Calculated properties

r²SCAN+rVV10 gives pseudomorphic Nb on bare c-TaN(100) an equibiaxial mismatch strain εxx = εyy relative to the film's own bcc (100) (tensile > 0) of -5.8 %. DFT-PBEsol predicts that the band of the bend of CH bonded to two C and Ru (mixed with the C-C stretch of CH bonded to two C and Ru; the highest in wavenumber of 5 such; 2 modes per cell) at the reacting site after the step O-H* + RuCp2 → O-Ru(C5H5)* + CpH on alpha-cristobalite SiO2 (101) surface carrying 4.9 × 10¹⁴ single silanols/cm² (computational cell 1.6 nm² in area) (remark: not checked against measurements; the product may have lower forms) has an infrared intensity I⊥ (per cell, field perpendicular to the surface plane) of 0.7 km/mol. r²SCAN with semicore states gives an O atom (bonded to 2 Ga and 2 Zn at 1.89 to 2.06 Å) in a-In–Ga–Zn–O with cation ratio In:Ga:Zn = 2:1:1 (defect-free quenched configuration #3) (remark: such values missed their lab check; a learned potential made the glass; the sign means little, as η is near 1) a ¹⁷O quadrupole coupling constant (C_Q) of -2.11 MHz. DFT-r2SCAN gives Pd at the coincidence interface of Cu(111) with β-Si3N4(0001) (one solute atom per 0.50 nm², matched at 9:1 surface cells, rotated by 0°, Si3N4 strained by -0.3% and -0.3%) (remark: not checked against measurements; an idealized interface, with no sites tried inside the Si3N4; the conductor would break within itself first; the fracture surfaces are metastable) a surface segregation energy, substitutional solute in bulk Cu to the Cu fracture surface, negative if bound of -0.14 eV. scalar-relativistic r²SCAN gives an isolated neutral Au–Bi atom pair (lowest-energy spin-unrestricted solution found) a net number of unpaired electrons at 1.8 Å of 2, a net number of unpaired electrons at 2 Å of 2, a net number of unpaired electrons at 2.2 Å of 2 and a net number of unpaired electrons at 2.4 Å of 2. r²SCAN+rVV10 on rescaled PBEsol geometries predicts that the (501) face of TiN (titanium nitride) (Fm-3m) (miscut from (100), without reconstruction) (remark: not checked against measurements) has a γ_surf of 2.14 J m-2. rev-vdW-DF2 predicts that Cr single atom + V_S(top) + V_S(bottom), same column, in free-standing 1H-TaS2 monolayer (TS for passing through the sheet) has a deformation energy of the sheet of 1.78 eV. r²SCAN + T-matrix and Boltzmann transport predicts that Mg on Al's site in zinc-blende AlP (F-43m) (charge -1, no free-carrier scattering) (remark: this method missed its lab check on dopants that give free carriers; the defect's scattering is probably a little low) has a concentration of defects at which the phonon thermal conductivity at room temperature falls by 10% of 2.2e+19 cm^-3 and a concentration of defects at which the phonon thermal conductivity at room temperature falls by 50% of 3.6e+20 cm^-3. r²SCAN ΔSCF on r²SCAN+rVV10 geometries predicts that an O atom (in ClMoO2; bonded to Mo; accepting an H bond from N; one of 2 alike) of the adsorbed product of the step N-H* + MoO2Cl2 → N-MoO2Cl* + HCl on AlN(10-10) with one NH2 adsorbed at each top-layer Al site and one H at each top-layer N site (surface coverage 1.08 nm⁻²) (remark: its lab check passed, but had no case like this; the product may have lower forms) has a binding energy Eb of the oxygen 1s level with respect to the vacuum level of the surface without adsorbates (calibrated to one measured line) of 534.31 eV. DFT-HSE06 gives V_O + N near the interface of a-Al2O3 on a-InGaZnO4 (depth in a-Al2O3 = 2.0 Å, relative to interface 2) (remark: one site in one model; its depth differs with its charge; this method missed its lab check) an a_iso (14N, atom with the most spin, q = +3) of 34.1 MHz. r²SCAN+rVV10 predicts that WF6 on aminated monoclinic HfO2(001) bearing 3.8 nm⁻² bridging NH2 and 3.8 nm⁻² bridging OH (undissociated, 0.95 molecules/nm²) (remark: not checked against measurements; the surface is metastable, as it has a lower form; at best metastable, as a reacted form is lower in r2SCAN+rVV10) has an electronic adsorption energy ΔE_ads, exothermic negative of -1.41 eV. HSE06 + transition-state theory with a kT/h prefactor predicts that a near-interface Ge dangling bond backed by three O, GeO2 on Ge(111) (5.9 Å into the amorphous GeO2 from interface 2, total charge 0, reaction: Ge• + H2 → Ge-H + H) (remark: one path at one site in one model; not checked against measurements) has a log10 kf (kf in s⁻¹, ZPE-corrected) at 125 °C of 0.1 and a log10 kf (kf in s⁻¹, ZPE-corrected) at 400 °C of 5.5. PBE0-D3(BJ) gives the gas-phase reaction WO2Br2 + NH3 → WO2Br(NH2) + HBr a magnitude of the imaginary vibrational frequency at the first-order saddle point of 591 cm-1, a r‡(N···H), breaking of 1.389 Å, a r‡(W···Br), breaking of 3.462 Å, a Br···H separation in the TS structure for the nascent bond of 1.611 Å and a W···N separation in the TS structure for the nascent bond of 2.029 Å. harmonic transition-state theory on RPBE//rev-vdW-DF2 predicts that SiClI2(a) → SiClI(a) + I(a) on the Si-terminated (112) face of the tetragonal polymorph of MoSi2 has a log10(kf/s⁻¹) at 200 °C of 11.8, a log10(kf/s⁻¹) at 300 °C of 11.9, a log10(kf/s⁻¹) at 400 °C of 11.9 and a log10 of the site-normalized backward rate constant in s⁻¹ at unit coverages, 300 °C of 6.7. r²SCAN on HSE06 geometries gives N(i) in alpha-aluminum oxide (R-3c) (charge +1, spin 1, about C1 symmetry, nucleus: O with 4 Al at 1.84 to 2.01 Å, 2.57 Å from the atom with the most spin) (remark: a lower, rearranged state exists; the ground state is unsure) a ¹⁷O quadrupolar coupling constant CQ of 2.50 MHz and a net spin within the atom's Voronoi cell of 0.038 electrons. r²SCAN-D4//ωB97X-D3(BJ) gives the gas-phase dissociative electron attachment e⁻ + ReOF4 → ReF4⁻ + O (remark: not checked against measurements; a ground state's spin is unsure) a reaction threshold energy from thermochemistry at 0 K of 3.76 eV. HSE06 on r²SCAN geometries predicts that an O atom (bonded to 3 In and 1 Zn; 3.64 Å from the defect) at an O vacancy holding one H (charge +1; as H on metal; the missing O was bonded to 3 In and 1 Zn; nearest metals In at 1.8 Å, In at 2.5 Å, In at 2.8 Å, In at 2.9 Å and Zn at 3.0 Å) in reduced-density amorphous InGaZnO4 (ρ = 5.53 g cm⁻³) (remark: such values missed their lab check; a learned potential made the glass) has a ¹⁷O quadrupole coupling constant (C_Q) of 2.59 MHz. DFT-r2SCAN predicts that N on O's site in amorphous In-Ga-Zn oxide (In:Ga:Zn = 10:1:1) (at an O site originally bonded to Zn at 1.97 Å, In at 2.13 Å, Ga at 2.15 Å, In at 2.21 Å) (remark: a learned potential made the glass; not checked against measurements, and a related check on crystals missed; one site in one model) has an E(+/−) - E_VBM of 1.01 eV. scalar-relativistic r²SCAN gives an isolated pair of neutral Sr and Tc atoms (lowest electronic state found, spin-unrestricted) a net number of unpaired electrons at 0.8 Å of 1, a net number of unpaired electrons at 0.9 Å of 1, a net number of unpaired electrons at 1 Å of 1, a net number of unpaired electrons at 1.1 Å of 1, a net number of unpaired electrons at 1.2 Å of 1 and a net number of unpaired electrons at 1.3 Å of 1. rev-vdW-DF2 gives CH3CCH2* → CH2CCH2* + H* on Cu(111) (remark: this method missed its lab check) a forward barrier Ea,fwd, referenced to the adsorbed reactant of 0.99 eV. ωB97X-D3(BJ) predicts that the reactant complex of the gas-phase ligand exchange NbF5 + SiH(CH3)3 → NbHF4 + SiF(CH3)3 (singlet) has a relative entropy at 298 K and 1 bar (vs. separated reactants) of -147.2 J/(mol K), a d(Nb–Si) of the additional bond between the reactants of 3.38 Å, a Mayer bond order of the additional Nb–Si bond between the two reactants of 0.16 and a Hirshfeld partial charge summed over the first reactant's atoms of -0.15 e. HSE06 + a hydrogenic model with r²SCAN's band mass predicts that Zn(i) in wurtzite cadmium selenide (remark: a lower state may be missing; the guest may have taken a host atom's site; spin-orbit coupling matters here, and is left out; this method missed its lab check) has an E(2+/+) - E_VBM of 1.52 eV and an E_CBM - E(2+/+) of 0.07 eV. rev-vdW-DF2 gives W in place of one Si atom in the top plane of the Ru/Si-terminated CsCl-type RuSi(110) surface a perpendicular height of tungsten measured from the outermost atoms of the clean surface of 0.00 Å, a W displacement from the ideal lattice site of 0.00 Å, a closest tungsten–ruthenium contact distance of 2.61 Å, a closest tungsten–silicon contact distance of 2.81 Å, a QTAIM charge of W of 0.76 e and a maximum atomic displacement d_max in the host of 0.18 Å. PBEsol + Boltzmann transport predicts that Si-terminated C54 TiSi2(010) with a flat, clean surface (cut with its top layer 0.72 Å above the next (Ti) layer, primitive surface cell, with a the shortest axis and c the longest) (remark: the same calculation in r2SCAN missed its lab check on pure metals; the bare face reconstructs in a wider cell) has a drift-momentum loss fraction 1 − p on electron scattering (specular = 0) of 0.250, a ⟨Δρ·d⟩ per surface, average over current directions, thick film of 4.85 μΩ cm nm, a resistivity size-effect coefficient per surface, Δρ × t, thick-film limit, transport along [100] of 1.73 μΩ cm nm, a resistivity size-effect coefficient per surface, Δρ × t, thick-film limit, transport along [001] of 8.01 μΩ cm nm, a fraction of drift momentum lost in electron scattering, 1 - p, before relaxation (0 if specular) of 0.171 and a dρ/d(1/t) per surface in the thick-film limit for specularity parameter p = 0 of 19.38 μΩ cm nm.